[GFN1-xTB (tight binding)] Ga5P2As2Sb in Cm, -4.5% biaxial strain in the (001) plane, other dimensions held: elastic strain energy = 49.30 meV atom⁻¹, average of the two in-plane principal stresses (tension taken as positive) = -8.083 GPa
[GGA-PBE] cubic CsPbF3 in Pm-3m, +0.5% uniaxial strain along [111]: elastic strain energy = 0.017 meV atom⁻¹, uniaxial tensile stress (negative in compression) = 0.153 GPa
[PET-OMat-S+D3(BJ) (machine-learned potential)] trigonal ordered GaTe0.125Se0.875 in P3m1, -2.4% isotropic strain within the (0001) plane: elastic strain energy = 10.06 meV atom⁻¹, average of the two in-plane principal stresses (tension taken as positive) = -2.784 GPa
[DFT-LDA] rhombohedral ordered Mg0.5Zn0.5O in R3m, -1.2% axial strain in the [11-20] direction: elastic strain energy = 0.640 meV atom⁻¹, uniaxial tensile stress (negative in compression) = -1.508 GPa
[PET-OMat-S (machine-learned potential)] α-Ga2O3 in R-3c, +2.4% isotropic strain within the (0001) plane: elastic strain energy = 14.58 meV atom⁻¹, average of the two in-plane principal stresses (tension taken as positive) = 9.355 GPa
[GGA-PBE] CsI in Fm-3m, -1.5% biaxial strain in the (001) plane: elastic strain energy = 2.014 meV atom⁻¹, average of the two in-plane principal stresses (tension taken as positive) = -0.361 GPa
[Tersoff (force field)] monoclinic ordered Ge0.875Si0.125 in C2/m, +1% isotropic strain within the (001) plane: elastic strain energy = 2.462 meV atom⁻¹, average of the two in-plane principal stresses (tension taken as positive) = 1.739 GPa
[GGA-PBE] tetragonal Na2TaBiO6 in P4/mmm, -1% axial strain in the [100] direction: elastic strain energy = 1.463 meV atom⁻¹, uniaxial tensile stress (negative in compression) = -3.315 GPa
[PBE+D3(BJ)] Zr2Pt3S2Se8 in P-3m1, +3.6% uniaxial strain along [11-20], other dimensions held: elastic strain energy = 11.85 meV atom⁻¹, uniaxial tensile stress (negative in compression) = 4.867 GPa
[DFT-LDA] cubic Cs2TeI6 in Fm-3m, [111] axis strained by +2%, remaining dimensions unchanged: elastic strain energy = 1.404 meV atom⁻¹, uniaxial tensile stress (negative in compression) = 0.572 GPa
[EAM (force field)] Ag2Cu2Al in Immm, +2.4% biaxial strain in the (100) plane, other dimensions held: elastic strain energy = 13.79 meV atom⁻¹, average of the two in-plane principal stresses (tension taken as positive) = 5.680 GPa
[PBEsol+D3(BJ)] Ga2TeSe in P-3m1, +1.2% biaxial strain in the (0001) plane: elastic strain energy = 2.713 meV atom⁻¹, average of the two in-plane principal stresses (tension taken as positive) = 1.111 GPa
[MACE-MPA-0 (machine-learned potential)] orthorhombic ZrPtSi in Pnma, (001)-plane biaxial strain: +3%, cell clamped out of plane: elastic strain energy = 35.25 meV atom⁻¹, average of the two in-plane principal stresses (tension taken as positive) = 10.21 GPa
[SevenNet-0 (machine-learned potential)] trigonal ordered Ga0.75Al0.25As in P3m1, +0.5% isotropic strain within the (0001) plane: elastic strain energy = 0.445 meV atom⁻¹, average of the two in-plane principal stresses (tension taken as positive) = 0.592 GPa
[GGA-PBEsol] monoclinic FeAs4 in C2/c, (100)-plane biaxial strain: +4.5%, cell clamped out of plane: elastic strain energy = 52.91 meV atom⁻¹, average of the two in-plane principal stresses (tension taken as positive) = 9.515 GPa
[CHGNet 0.3.0 (machine-learned potential)] orthorhombic CdMnTe2 in Pmmm, shear strain of +1.2% between the [010] and [100] directions: elastic strain energy = 0.123 meV atom⁻¹, τ = 0.118 GPa
[MACE-MPA-0 (machine-learned potential)] orthorhombic MnCoF4 in Cmm2, [010] axis strained by +1.6%, remaining dimensions unchanged: elastic strain energy = 1.558 meV atom⁻¹, uniaxial tensile stress (negative in compression) = 2.310 GPa
[MACE-MPA-0 (machine-learned potential)] AlTiNbO6 in P42nm, +2% uniaxial strain along [110]: elastic strain energy = 4.454 meV atom⁻¹, uniaxial tensile stress (negative in compression) = 6.577 GPa
[PET-OMAD-S (machine-learned potential)] Ga3AlN4 in P3m1, +1.6% uniaxial strain along [0001]: elastic strain energy = 2.810 meV atom⁻¹, uniaxial tensile stress (negative in compression) = 5.126 GPa
[r²SCAN] orthorhombic TlTaS3 in Pnma, +2.25% axial strain in the [100] direction: elastic strain energy = 0.675 meV atom⁻¹, uniaxial tensile stress (negative in compression) = 0.453 GPa
[PET-OMat-S (machine-learned potential)] BaSrZr2O6 in Pmm2, -2% uniaxial strain along [100]: elastic strain energy = 4.810 meV atom⁻¹, uniaxial tensile stress (negative in compression) = -5.026 GPa
[GGA-PBE] cubic AlN in Fm-3m, (111)-plane biaxial strain: +2%, cell clamped out of plane: elastic strain energy = 14.06 meV atom⁻¹, average of the two in-plane principal stresses (tension taken as positive) = 12.81 GPa
[PET-OMAD-S (machine-learned potential)] SnSi3O8 in P3, +3% biaxial strain in the (0001) plane: elastic strain energy = 5.465 meV atom⁻¹, average of the two in-plane principal stresses (tension taken as positive) = 2.303 GPa
[GGA-PBEsol] SiGe5N8 in Pm, +0.75% uniaxial strain along [001]: elastic strain energy = 0.472 meV atom⁻¹, uniaxial tensile stress (negative in compression) = 1.677 GPa
[rev-vdW-DF2] monoclinic Mg3Al4 in C2/m, +1% isotropic strain within the (001) plane (remark: doubtful: it includes the strain energy of another functional's geometry): elastic strain energy = -1.619 meV atom⁻¹
[r²SCAN+D3(BJ)] wurtzite MgTe, (0001)-plane biaxial strain: +2.4%, cell clamped out of plane: elastic strain energy = 10.21 meV atom⁻¹, average of the two in-plane principal stresses (tension taken as positive) = 1.990 GPa
[GGA-PBE] rock-salt LiCl in Fm-3m, +2% isotropic strain within the (001) plane: elastic strain energy = 2.351 meV atom⁻¹, average of the two in-plane principal stresses (tension taken as positive) = 1.047 GPa
[r²SCAN+rVV10] orthorhombic W2MoSi6 in C222, -0.5% axial strain in the [001] direction: elastic strain energy = 0.398 meV atom⁻¹, uniaxial tensile stress (negative in compression) = -1.932 GPa
[GGA-PBEsol] zinc-blende GaSb, +2% isotropic strain within the (001) plane: elastic strain energy = 5.057 meV atom⁻¹, average of the two in-plane principal stresses (tension taken as positive) = 1.518 GPa
[PET-OMat-S (machine-learned potential)] hexagonal HfMoN2 in P-6m2, -1.2% isotropic strain within the (11-20) plane: elastic strain energy = 5.642 meV atom⁻¹, average of the two in-plane principal stresses (tension taken as positive) = -6.852 GPa
[MACE-MPA-0 (machine-learned potential)] tetragonal Ru2Co3Au3 in P4mm, -1% axial strain in the [100] direction: elastic strain energy = 0.507 meV atom⁻¹, uniaxial tensile stress (negative in compression) = -1.100 GPa
[PET-OMat-S (machine-learned potential)] orthorhombic CuBiS2 in Pnma, +3.6% isotropic strain within the (001) plane: elastic strain energy = 10.19 meV atom⁻¹, average of the two in-plane principal stresses (tension taken as positive) = 1.969 GPa